DFT results

Crystal  Space group  Method  Principal EFG component Vzz at the In site [×10²¹ V/m²]  Electric field gradient asymmetry η at the indium nucleus  Magnitude of CQ(In) [MHz]  Highest NQR transition frequency for In [MHz]  Principal EFG component Vzz at the Ge site [×10²¹ V/m²]  Electric field gradient asymmetry η at the germanium nucleus
Sc5InGe2  I4/mcm  r2SCAN  -1.03  0.00  19.2  3.19  5.15  0.43